amorphous-phase InGaZnO$_{4}$, O atom (bonded to 3 In and 1 Zn; 2.76 Å from the defect) at an O vacancy (charge 0; the missing O was bonded to 1 In and 3 Zn; nearest metals In at 1.5 Å, Zn at 2.0 Å, Zn at 2.1 Å, Zn at 2.2 Å and Ga at 3.9 Å) by r²SCAN (remark: not checked against measurements; a learned potential made the glass; with the core hole its sign may differ) => initial-state oxygen 1s core-electron binding energy minus its mean value in the film without defects 0.10 eV, O 1s binding energy shift in the initial-state approximation, relative to the same atom without the defect 0.17 eV